First-principles data

GGA-PBEsol run on LaZnPO [P4/nmm, no. 129] finished: phonon ⟨Γ/ω⟩ at 300 K (PBEsol, BTE) = 1.9 %, PBEsol lattice thermal conductivity along the least conductive direction at 300 K = 3.72 W/(m K), κ_L,max/κ_L,min (PBEsol, 300 K) = 2.8, phonon thermal conductivity κ_ph in the best heat-conducting direction at 300 K (Boltzmann transport, PBEsol functional) = 10.50 W/(m K), PBEsol BTE phonon MFP at 50% thermal conductivity accumulation at 300 K = 29.6 nm, average κ_L at 300 K without isotope scattering (PBEsol, phonon BTE) = 8.38 W/(m K)
GGA-PBEsol run on SrS2 [I4/mcm, no. 140] finished: phonon ⟨Γ/ω⟩ at 300 K (PBEsol, BTE) = 2.2 %, PBEsol lattice thermal conductivity along the least conductive direction at 300 K = 3.91 W/(m K), κ_L,max/κ_L,min (PBEsol, 300 K) = 1.1, phonon thermal conductivity κ_ph in the best heat-conducting direction at 300 K (Boltzmann transport, PBEsol functional) = 4.15 W/(m K), PBEsol BTE phonon MFP at 50% thermal conductivity accumulation at 300 K = 16.3 nm, average κ_L at 300 K without isotope scattering (PBEsol, phonon BTE) = 4.09 W/(m K)